DFT results

| Compound | Case | Method | Remark | Result |
|---|---|---|---|---|
| amorphous HfO2 with 6.7 OH per 100 Å² of surface | reaction MoO2Cl2 → MoO2Cl* + Cl* at a full inhibitor layer of trimethoxy(propyl)silane (bound by Si(nPr)(OMe)3 + H* → SiC5H13O2* + CH4O; 2.5 per nm²), less one molecule per cell,, lateral cell area 1.19 nm², under 10 Pa of gas | transition-state theory on ωB97M-V//r2SCAN+rVV10 | not checked against measurements; from a constrained structure, not a true saddle; one patch of a glass that a learned potential made; the product can fall back, so it assumes a further step that takes 1 s; with estimated vibrations | log10 of the site-normalised net rate (s⁻¹) at 250 °C, parallel reactions not considered -1.2; log10 of the site-normalised net rate (s⁻¹) at 400 °C, parallel reactions not considered -2.7; log10 of the site-normalised net rate (s⁻¹) at 550 °C, parallel reactions not considered -4.7 |
| bare Mo(110) | reaction MoO2Cl2 → MoO2Cl* + Cl* at a full inhibitor layer of bis(dimethylamino)dimethylsilane (bound by SiMe2(NMe2)2 → SiC6H17N2* + ½ H2; 2.0 per nm²), less one molecule per cell,, 1.54 nm² cell, gas at 10 Pa | transition-state theory on optB88-vdW//r2SCAN+rVV10 | not checked against measurements; an upper limit; with estimated vibrations | log10 of the site-normalised net rate (s⁻¹) at 250 °C, parallel reactions not considered 4.2; log10 of the site-normalised net rate (s⁻¹) at 400 °C, parallel reactions not considered 4.2; log10 of the site-normalised net rate (s⁻¹) at 550 °C, parallel reactions not considered 4.1 |
| amorphous SiO2 with 4.1 OH per nm² | reaction Mo(PhEt)2 → Mo(PhEt)* + PhEt (Mo(PhEt)2 = bis(ethylbenzene)molybdenum), 1.45 nm² cell, gas at 10 Pa | transition-state theory on r2SCAN+rVV10 | this method missed its lab check on sticking probabilities; a lower path may exist; from a constrained structure, not a true saddle; one patch of a glass that a learned potential made; the slab has a lower form; with estimated vibrations | log10 of the site-normalised net rate (s⁻¹) at 150 °C, parallel reactions not considered -17.3; log10 of the site-normalised net rate (s⁻¹) at 250 °C, parallel reactions not considered -13.9; log10 of the site-normalised net rate (s⁻¹) at 350 °C, parallel reactions not considered -11.9; log10 of the site-normalised net rate (s⁻¹) at 450 °C, parallel reactions not considered -10.5 |
| clean (0001) surface of ruthenium | reaction [C4H9S]* + RuCp2 → C5H5* + [C4H9S]Ru(C5H5) (RuCp2 = bis(cyclopentadienyl)ruthenium) at a full inhibitor layer of butanethiol (bound by BuSH → C4H9S* + ½ H2; 5.7 per nm²), less one molecule per cell,, lateral cell area 1.57 nm², under 10 Pa of gas | transition-state theory on rev-vdW-DF2//r2SCAN+rVV10 | not checked against measurements; from a constrained structure, not a true saddle; includes a rearrangement of the surface; the final products' energy is unknown; the top may be a constrained point on the way into the layer; with estimated vibrations | log10 of the site-normalised net rate (s⁻¹) at 150 °C, parallel reactions not considered -27.6; log10 of the site-normalised net rate (s⁻¹) at 250 °C, parallel reactions not considered -22.4; log10 of the site-normalised net rate (s⁻¹) at 350 °C, parallel reactions not considered -18.8 |
| bare Cu(111) | reaction C2H3O2* + H2 → AcOH + H* at a full inhibitor layer of acetic acid (bound by AcOH → C2H3O2* + ½ H2; 6.7 per nm²), 1.48 nm² cell, gas at 10 Pa | transition-state theory on rev-vdW-DF2//r2SCAN+rVV10 | r2SCAN+rVV10 missed its lab check on layers' densities and losses; a higher saddle may lie on the way; other bonds change too | log10 of the site-normalised net rate (s⁻¹) at 150 °C, parallel reactions not considered -6.5; log10 of the site-normalised net rate (s⁻¹) at 250 °C, parallel reactions not considered -4.8; log10 of the site-normalised net rate (s⁻¹) at 350 °C, parallel reactions not considered -3.6; log10 of the site-normalised net rate (s⁻¹) at 450 °C, parallel reactions not considered -2.8 |
| amorphous TiO2 with 4.1 OH per 100 Å² of surface | reaction O-H* + Hf(MeCp)2Me2 → O-Hf(MeCp)2Me* + CH4 (Hf(MeCp)2Me2 = dimethylbis(methylcyclopentadienyl)hafnium), lateral cell area 1.46 nm², under 10 Pa of gas | transition-state theory on r2SCAN+rVV10 | this method missed its lab check on sticking probabilities; one patch of a glass that a learned potential made | log10 of the site-normalised net rate (s⁻¹) at 150 °C, parallel reactions not considered 4.1; log10 of the site-normalised net rate (s⁻¹) at 250 °C, parallel reactions not considered 4.1; log10 of the site-normalised net rate (s⁻¹) at 350 °C, parallel reactions not considered 3.9; log10 of the site-normalised net rate (s⁻¹) at 450 °C, parallel reactions not considered 3.4 |
| amorphous Si3N4 with 4.3×10¹⁴ cm⁻² NH2 and 4.3×10¹⁴ cm⁻² NH | reaction [C11H19O2]* + RuO4 → [C11H19O2]O2RuO2* at a full inhibitor layer of 2,2,6,6-tetramethyl-3,5-heptanedione (enol) (bound by Hthd + NH2* → C11H19O2* + NH3; 1.7 per nm²), less one molecule per cell,, lateral cell area 1.16 nm², under 10 Pa of gas | transition-state theory on HSE06-D3(BJ)//r2SCAN+rVV10 | not checked against measurements; its edge-sharing tetrahedra may be unusually reactive; one patch of a glass that a learned potential made; the product can fall back, so it assumes a further step that takes 1 s; the reference layer relaxed to a lower form; the slab has a lower form; with estimated vibrations | log10 of the site-normalised net rate (s⁻¹) at 150 °C, parallel reactions not considered 3.4; log10 of the site-normalised net rate (s⁻¹) at 250 °C, parallel reactions not considered 2.8; log10 of the site-normalised net rate (s⁻¹) at 350 °C, parallel reactions not considered 2.5 |
| clean (111) surface of platinum | reaction HfCp2Me2 → Hf(C5H5)Me2* + C5H5* (HfCp2Me2 = bis(cyclopentadienyl)dimethylhafnium), lateral cell area 1.07 nm², under 10 Pa of gas | transition-state theory on rev-vdW-DF2//r2SCAN+rVV10 | this method missed its lab check on sticking probabilities; a higher saddle may lie on the way; a lower, reacted state exists; its electronic state is in doubt; the product can fall back, so it assumes a further step that takes 1 s | log10 of the site-normalised net rate (s⁻¹) at 150 °C, parallel reactions not considered 4.1; log10 of the site-normalised net rate (s⁻¹) at 250 °C, parallel reactions not considered 3.8; log10 of the site-normalised net rate (s⁻¹) at 350 °C, parallel reactions not considered 1.1; log10 of the site-normalised net rate (s⁻¹) at 450 °C, parallel reactions not considered -1.1 |
| Cu2O(100) with 5.6 bridging OH per nm² (a model of copper's native oxide), carrying the product of O-H* + Ru(PhEt)(Et-chd) → O-Ru(PhEt)(Et-chd·H)* | reaction Ru(PhEt)(Et-chd·H)* + H2 → Ru(Et-chd·H)(H2)* + PhEt, lateral cell area 1.43 nm², under 10 Pa of gas | transition-state theory on rev-vdW-DF2//r2SCAN+rVV10 | not checked against measurements; a lower path may exist; from a constrained structure, not a true saddle; with estimated vibrations | log10 of the site-normalised net rate (s⁻¹) at 150 °C, parallel reactions not considered -6.7; log10 of the site-normalised net rate (s⁻¹) at 250 °C, parallel reactions not considered -4.7; log10 of the site-normalised net rate (s⁻¹) at 350 °C, parallel reactions not considered -3.3; log10 of the site-normalised net rate (s⁻¹) at 450 °C, parallel reactions not considered -2.3 |
| amorphous Ta2O5 with 4.7 OH per 100 Å² of surface | reaction [C4H9S]* + Ru(tmm)(CO)3 → [C4H9S]Ru(tmm)(CO)2* + CO (Ru(tmm)(CO)3 = tricarbonyl(trimethylenemethane)ruthenium) at a full inhibitor layer of butanethiol (bound by BuSH + OH* → C4H9S* + H2O; 3.1 per nm²), lateral cell area 1.27 nm², under 10 Pa of gas | transition-state theory on optB88-vdW//r2SCAN+rVV10 | not checked against measurements; an unconfirmed saddle; one patch of a glass that a learned potential made; the slab has a lower form; with estimated vibrations | log10 of the site-normalised net rate (s⁻¹) at 150 °C, parallel reactions not considered -13.8; log10 of the site-normalised net rate (s⁻¹) at 250 °C, parallel reactions not considered -11.4; log10 of the site-normalised net rate (s⁻¹) at 350 °C, parallel reactions not considered -9.7 |
| amorphous Al2O3 with 7.2 OH per nm² | reaction O-H* + RuCpEt(CO)2 → O-RuEt(CO)2* + CpH (RuCpEt(CO)2 = dicarbonyl(cyclopentadienyl)(ethyl)ruthenium), 1.11 nm² cell, gas at 10 Pa | transition-state theory on rev-vdW-DF2//r2SCAN+rVV10 | this method missed its lab check on sticking probabilities; a higher saddle may lie on the way; includes a surface proton's move; one patch of a glass that a learned potential made; the slab has a lower form | log10 of the site-normalised net rate (s⁻¹) at 150 °C, parallel reactions not considered -7.4; log10 of the site-normalised net rate (s⁻¹) at 250 °C, parallel reactions not considered -6.4; log10 of the site-normalised net rate (s⁻¹) at 350 °C, parallel reactions not considered -5.6; log10 of the site-normalised net rate (s⁻¹) at 450 °C, parallel reactions not considered -5.1 |
| amorphous WO3 with 4.1 OH/nm² (model of the native oxide on W) | reaction O-H* + Hf(MeCp)2Me2 → O-Hf(MeCp)2Me* + CH4 (Hf(MeCp)2Me2 = dimethylbis(methylcyclopentadienyl)hafnium), lateral cell area 1.46 nm², under 10 Pa of gas | transition-state theory on optB88-vdW//r2SCAN+rVV10 | r2SCAN+rVV10 missed its lab check on sticking probabilities; one patch of a glass that a learned potential made | log10 of the site-normalised net rate (s⁻¹) at 150 °C, parallel reactions not considered 4.1; log10 of the site-normalised net rate (s⁻¹) at 250 °C, parallel reactions not considered 4.1; log10 of the site-normalised net rate (s⁻¹) at 350 °C, parallel reactions not considered 4.0; log10 of the site-normalised net rate (s⁻¹) at 450 °C, parallel reactions not considered 3.7 |
| OH-terminated a-MoO3 (4.1 OH/nm²) as a model for molybdenum native oxide | reaction [C6H6N]* + MoCl5 → Cl* + [C6H6N]MoCl4 at a full inhibitor layer of aniline (bound by aniline + OH* → C6H6N* + H2O; 2.7 per nm²), lateral cell area 1.46 nm², under 10 Pa of gas | transition-state theory on r2SCAN+rVV10 | not checked against measurements; a structure isn't fully relaxed; from a constrained structure, not a true saddle; one patch of a glass that a learned potential made; with estimated vibrations | log10 of the site-normalised net rate (s⁻¹) at 250 °C, parallel reactions not considered -4.4; log10 of the site-normalised net rate (s⁻¹) at 400 °C, parallel reactions not considered -3.5; log10 of the site-normalised net rate (s⁻¹) at 550 °C, parallel reactions not considered -2.9 |
| clean (0001) surface of cobalt | reaction Ru(C6H6)(chd) → C12H13Ru* + H* (by C-H scission; Ru(C6H6)(chd) = (benzene)(1,3-cyclohexadiene)ruthenium), lateral cell area 0.84 nm², under 10 Pa of gas | transition-state theory on optB88-vdW//r2SCAN+rVV10 | r2SCAN+rVV10 missed its lab check on sticking probabilities; a higher saddle may lie on the way; assumes that the H is carried off; crowded by its periodic images; the adsorbed molecule has a nearly broken bond | log10 of the site-normalised net rate (s⁻¹) at 150 °C, parallel reactions not considered 0.4; log10 of the site-normalised net rate (s⁻¹) at 250 °C, parallel reactions not considered 2.8; log10 of the site-normalised net rate (s⁻¹) at 350 °C, parallel reactions not considered 3.9; log10 of the site-normalised net rate (s⁻¹) at 450 °C, parallel reactions not considered 4.0 |
| bare TiN(100) surface | reaction MoCl5 → MoCl4* + Cl* at a full inhibitor layer of methanethiol (bound by MeSH → CH3S* + ½ H2; 6.2 per nm²), lateral cell area 1.78 nm², under 10 Pa of gas | transition-state theory on r2SCAN+rVV10 | not checked against measurements; from a constrained structure, not a true saddle; its electronic state is in doubt; other bonds change too; the adsorbed precursor is ionized, so this holds only at about one per cell; the product can fall back, so it assumes a further step that takes 1 s; the rate leaves out the wait in a deeper state, so may be far too fast; the top may be a constrained point on the way into the layer; with estimated vibrations | log10 of the site-normalised net rate (s⁻¹) at 250 °C, parallel reactions not considered 4.1; log10 of the site-normalised net rate (s⁻¹) at 400 °C, parallel reactions not considered 4.0; log10 of the site-normalised net rate (s⁻¹) at 550 °C, parallel reactions not considered 1.3 |
| clean (110) surface of tungsten | reaction [CH3O3S]* + HfCp(NMe2)3 → NMe2* + [CH3O3S]Hf(C5H5)(NMe2)2* (HfCp(NMe2)3 = (cyclopentadienyl)tris(dimethylamido)hafnium) at a full inhibitor layer of methanesulfonic acid (bound by MeSO3H → CH3SO3* + ½ H2; 6.1 per nm²), less one molecule per cell,, lateral cell area 1.48 nm², under 10 Pa of gas | transition-state theory on r2SCAN+rVV10 | not checked against measurements; a lower path may exist; from a constrained structure, not a true saddle; the final products' energy is unknown; with estimated vibrations | log10 of the site-normalised net rate (s⁻¹) at 150 °C, parallel reactions not considered -64.3; log10 of the site-normalised net rate (s⁻¹) at 250 °C, parallel reactions not considered -53.4; log10 of the site-normalised net rate (s⁻¹) at 350 °C, parallel reactions not considered -45.9 |
| AlN(0001) with 0.75 ML NH2 + 0.25 ML NH3 on the surface Al atoms | reaction N-H* + Ru(EtCp)(NC4H4) → N-Ru(EtCp)* + pyrrole (Ru(EtCp)(NC4H4) = (ethylcyclopentadienyl)(pyrrolyl)ruthenium), lateral cell area 1.00 nm², under 10 Pa of gas | transition-state theory on r2SCAN+rVV10 | this method missed its lab check on sticking probabilities; a higher saddle may lie on the way; other bonds change too; the polar slab has an unscreened field | log10 of the site-normalised net rate (s⁻¹) at 150 °C, parallel reactions not considered -17.7; log10 of the site-normalised net rate (s⁻¹) at 250 °C, parallel reactions not considered -14.4; log10 of the site-normalised net rate (s⁻¹) at 350 °C, parallel reactions not considered -12.1; log10 of the site-normalised net rate (s⁻¹) at 450 °C, parallel reactions not considered -10.4 |
| Si(100)-(2×1), with one H on each dimer atom | reaction [C4H9O3P]H* + Hf(NMe2)4 → [C4H9O3P]Hf(NMe2)3* + HNMe2 (Hf(NMe2)4 = tetrakis(dimethylamido)hafnium) at a full inhibitor layer of butylphosphonic acid (bound by BuPO3H2 + H* → PC4H10O3* + H2; 5.1 per nm²), less one molecule per cell,, 1.18 nm² cell, gas at 10 Pa | transition-state theory on rev-vdW-DF2//r2SCAN+rVV10 | not checked against measurements; with estimated vibrations | log10 of the site-normalised net rate (s⁻¹) at 150 °C, parallel reactions not considered -17.7; log10 of the site-normalised net rate (s⁻¹) at 250 °C, parallel reactions not considered -15.5; log10 of the site-normalised net rate (s⁻¹) at 350 °C, parallel reactions not considered -14.0 |